DFT results

Formula & System & Theory & Remark & Result \\
\hline
a 3-layer stack of MoS2 in AbA BcB AbA stacking & sites lettered from the bottom, anions in capitals & r2SCAN+rVV10 & not checked against measurements & E$_{v}$(Γ) vs. top-surface vacuum level -5.552 eV; contribution of layer 1 from the bottom to the valence band maximum 20 %; contribution of layer 2 from the bottom to the valence band maximum 60 %; contribution of layer 3 from the bottom to the valence band maximum 20 %; E$_{CBM}$(K) − E$_{vac}$ (top side) -4.383 eV; layer-projected weight of the conduction band minimum (CBM) on layer 1 from the bottom 50 % \\
a 4-layer stack of WSe2 in AbA BcB CaC AbA stacking & sites lettered from the bottom, anions in capitals & r2SCAN+rVV10 & not checked against measurements & E$_{v}$(Γ) vs. top-surface vacuum level -5.149 eV; contribution of layer 1 from the bottom to the valence band maximum 4 %; contribution of layer 2 from the bottom to the valence band maximum 28 %; contribution of layer 3 from the bottom to the valence band maximum 49 %; contribution of layer 4 from the bottom to the valence band maximum 19 %; conduction band minimum at 0.53 of the way along Γ–K relative to the top vacuum level -3.869 eV \\